First-principles data

Q: What does r2SCAN ΔSCF on r2SCAN+rVV10 geometries give for an N atom (in C8H24N4Ta; bonded to 2 C and Ta, and to Hf of the surface; one of 2 alike) of the adsorbed product of the step O-H* + Ta(NMe2)5 → O-Ta(NMe2)4* + HNMe2 on hydroxylated monoclinic HfO2(001), with 7.6 bridging OH per nm² (coverage 0.95 per nm²) (remark: not checked against measurements; the product may have lower forms)?
A: The N 1s core-level shift vs. N bonded to 2 C and Ta in gas-phase Ta(NMe2)5, averaged over 5 such atoms is -0.07 eV, the initial-state contribution to the N 1s core-level binding-energy shift relative to N bonded to 2 C and Ta in gaseous Ta(NMe2)5, averaged over 5 such atoms is 1.01 eV and the ΔE$_{FS}$(N 1s) relative to N bonded to 2 C and Ta in gaseous Ta(NMe2)5, mean over 5 such atoms is -1.08 eV.

Task: estimate the PBEsol on rescaled r2SCAN geometries result for the bound F–vacancy pair, with the vacancy on the B site, in TaB$_2$ in P6/mmm (F coordinated by 1 B, vacancy formation energy included, F from HF releasing H$_2$, removed B referenced to elemental B) (remark: not checked against measurements; the real crystal is probably full of vacancies, unlike this ideal one).
Answer: solution energy without ZPE correction 4.08 eV and zero-point-corrected dissolution energy (zero-point term from r²SCAN) 4.04 eV